crystal & space group & functional & remark & net magnetic moment [μB/atom] \\
\hline
W2Co3Si Laves phase & - & GGA-PBE & - & 0.0 \\
tetragonal AgReO4 & I-42m & r²SCAN & - & 0.0 \\
cubic double perovskite Sr2NiOsO6 & - & r²SCAN & - & 0.4 \\
rhombohedral LiBO2 & R-3m & r²SCANh & - & 0.0 \\
orthorhombic CaPtSn2O6 & Cmmm & HSE06 & - & 0.0 \\
orthorhombic FeOs2As6 & Pnnm & r²SCAN & - & 0.0 \\
Li5Fe3Si2O10 & C2 & r²SCAN+U & - & 0.2 \\
monoclinic TlLu5Se8 & C2/m & r²SCAN+rVV10 & - & 0.0 \\
hexagonal ZnBr2 & P63mc & r²SCAN+rVV10 & - & 0.0 \\
MnPdO2 & C2/m & r²SCAN & - & 0.0 \\
tetragonal La2MnO4 & I4/mmm & r²SCAN & the magnetic order is undecided & 0.0 \\
monoclinic MnVF4 & P2 & r²SCAN+U & - & 0.1 \\
trigonal LaFeIrO6 & P312 & r²SCAN+U & - & 0.0 \\
monoclinic Cu2HgPdO4 & C2 & r²SCAN & - & 0.0 \\
tetragonal Np2Ni2Sn & P4/mbm & r²SCAN & - & 0.0 \\
tetragonal Rh3Sn & P4/mmm & GGA-PBE & - & 0.0 \\
monoclinic LiNiPd2 & P2/m & r²SCAN & - & 0.0 \\
tetragonal Ni4CuZnSi2 & P4/mmm & r²SCAN & - & 0.0 \\
BiTeF & P63mc & r²SCAN+rVV10 & - & 0.0 \\
hexagonal CaY2Al3Si3 & P-62m & r²SCAN & - & 0.0 \\
trigonal LuCuP2Se6 & P31c & r²SCAN+rVV10 & - & 0.0 \\
Rb4HgAs2 & R-3m & r²SCAN+rVV10 & - & 0.0 \\
orthorhombic CuGeTa4Te4 & Ibam & GGA-PBE & - & 0.0 \\
rhombohedral Na3AgIn4S8 & R-3m & GGA-PBE & - & 0.0 \\